Computed values

gaseous AlH(CH2)(CH3) | ωB97M-V//ωB97X-D3(BJ) | ground-state spin multiplicity 2
monoclinic β-Ga$_2$O$_3$ (C2/m) with 2.5% of the Ga atoms replaced by Nb (9.5×10²⁰ cm⁻³), periodic neutral impurity centers of C$_{1h}$ symmetry, 6 O in the first coordination shell, pristine r2SCAN lattice vectors, non-SOC calculation | LAK on r2SCAN geometries (remark: not checked against measurements; dopant states pin the Fermi level, so the carrier count is an estimate) | Fermi level above the conduction band edge (undoped host with as many electrons in rigid bands) 0.681 eV | density of states at the Fermi level (undoped host with as many electrons in rigid bands) 1.2e+21 per eV per cm³
amorphous Ga2O3, O atom (bonded to 3 Ga; 3.55 Å from the defect) at an O vacancy holding two H (charge +2; as one H on metal and a hydroxyl; the missing O was bonded to 3 Ga; nearest metals Ga at 1.8 Å, Ga at 1.9 Å, Ga at 2.4 Å, Ga at 3.1 Å and Ga at 3.5 Å) | r²SCAN (remark: such values missed their lab check; a learned potential made the glass; the sign means little, as η is near 1) | quadrupole coupling C_Q of ¹⁷O 3.02 MHz | field-gradient asymmetry η 0.93
tetragonal polymorph of Hf$_{0.5}$Zr$_{0.5}$O$_2$ (P42/nmc) with silicon replacing 3.12% of the host cations, no applied stress, one SQS realization with cell contents Zr$_{16}$Hf$_{15}$SiO$_{64}$ | r2SCAN+rVV10 (remark: this method missed its lab check; functionals disagree widely) | mean static permittivity (at fixed strain) 51.2 | lowest principal static permittivity (at fixed strain) 19.4 | middle principal static permittivity (at fixed strain) 64.9 | highest principal static permittivity (at fixed strain) 69.4
F-adsorbed Al(100) (θ = 6.3 F/nm², initially adsorbate-free surface), lateral cell area of 1.27 nm² | r2SCAN+rVV10 (remark: a rebuilt layer, which a real surface needn't reach) | mean F-Al bond length (added F bonded to 2 Al) 1.816 Å
δ-ZnCl2(100), reaction Zn(NMe2)* + Cl* → Zn vacancy + ZnCl(NMe2)(g) at a top Zn atom (originally bonded to 4 Cl), 1.82 nm² cell | HSE06-D3(BJ)//r2SCAN+rVV10 (remark: not checked against measurements) | desorption energy of the etch product 3.21 eV
gaseous MoCl(PMe3), name: chloro(trimethylphosphine)molybdenum | binary-encounter-Bethe (BEB) theory on Hartree-Fock orbitals with an ωB97M-V threshold (remark: not checked against measurements; Hartree-Fock's electronic state may differ from DFT's) | total electron-impact ionization cross section at 8 eV 0.146 Å² | total electron-impact ionization cross section at 10 eV 0.688 Å² | total electron-impact ionization cross section at 12 eV 1.97 Å² | total electron-impact ionization cross section at 15 eV 4.53 Å² | total electron-impact ionization cross section at 20 eV 9.10 Å² | total electron-impact ionization cross section at 30 eV 15.4 Å²
gallium(III) arsenide (F$\bar{4}$3m, cubic), Zr substituting for Ga at an intrinsic stacking fault (ISF) on (111), charge state +1 | HSE06 on r2SCAN geometries (VASP) (remark: not checked against measurements; uncertain by about 0.005 eV from the potential step across the fault) | segregation energy (on the site nearest the fault plane, negative if bound, from the side of the polar fault on which the guest's energy is lower) -0.155 eV
Se divacancy (both sites in one atomic plane) in a puckered SnSe monolayer in vacuum | rev-vdW-DF2 (remark: one charge is never the lowest in HSE06 (negative U); such values missed their lab check) | transition level above valence band (0/-1) 0.83 eV | transition level below conduction band (0/-1) 0.19 eV | transition level relative to the vacuum level (0/-1) -3.71 eV
amorphous oxide with a metal composition of In:Ga:Zn = 2:1:1, H atom (neighbours Ga at 1.62 Å (which has 3 O), Zn at 1.99 Å (4 O); nearest O at 2.55 and 2.68 Å) at an O vacancy holding one H (charge +1; as H on metal; the missing O was bonded to 2 Ga and 1 Zn; nearest metals Ga at 1.8 Å, Zn at 1.9 Å, Ga at 2.6 Å, Ga at 2.7 Å and Ga at 3.7 Å) | r²SCAN (remark: such values missed their lab check, which had only other elements; a learned potential made the glass) | quadrupole coupling C_Q of ²H 0.057 MHz | field-gradient asymmetry η 0.28
Sc-doped anatase TiO$_2$ (3 Sc substituting for Ti and 1 interstitial Sc per 12 formula units), lowest-energy config. found, stress σ = 0 | r2SCAN+rVV10 (remark: this method missed its lab check; the rutile cell can't hold a distortion that may lower it; these methods wrongly put other TiO2 phases below rutile) | energy relative to the rutile phase -50.5 meV per formula unit
niobium disilicide (P6$_2$22, hexagonal), oxygen in an interstitial position | PBEsol + defect scattering theory (remark: not checked against measurements) | residual resistivity in the dilute limit (averaged over directions) 37.9 μΩ cm per at.%
(110)-oriented SrTiO$_3$/BaZrO$_3$ perovskite superlattice, 1 and 1 cation planes in turn, stress-free, space group Fmm2, pseudocubic axes a ≤ b, single domain at 0 K and fixed strain | DFT-LDA (remark: the same calculation in r2SCAN+rVV10 missed its lab check; the cell is polar, so this may be a frozen ferroelectric's response; omits the quantum motion that keeps real SrTiO3 non-polar) | mean static permittivity 47.0 | static permittivity normal to the layers 55.6 | static permittivity along a 55.5 | static permittivity along b 55.5 | static permittivity along c 30.1
bare Ru(0001), Cl atom (in ClIn; bonded to In) of reacted InCl3 (split into ClIn (on Ru) and 2 × Cl (on Ru)), coverage 0.99 per nm² | r2SCAN on r2SCAN+rVV10 geometries (remark: other products may be lower; a charge-transfer final state, so the main line may lie higher) | Bader charge of Cl (with the core hole, counting its charge) 0.04 e | adsorbate's gain of Bader electrons with the core hole (which overstates the charge transfer) 0.83
gas-phase dissociation BHEt⁺ → BEt⁺ (rearranged) + H | ωB97M-V//ωB97X-D3(BJ) (remark: not checked against measurements) | dissociation energy at 0 K 4.90 eV
vacant O site with hydrogen introduced, located close to where amorphous Al$_2$O$_3$ meets the (001) face of bixbyite In$_2$O$_3$, distance to interface 1: 0.0 Å, bixbyite In$_2$O$_3$ side | HSE (remark: one site in one model; shallow levels aren't counted; the passivant doesn't stay bonded at the defect; a nearby site is lower; a lower state of another sort isn't counted) | stable charge with the Fermi level at the VBM of bixbyite In2O3 3 e | stable charge with the Fermi level at the CBM of bixbyite In2O3 1 e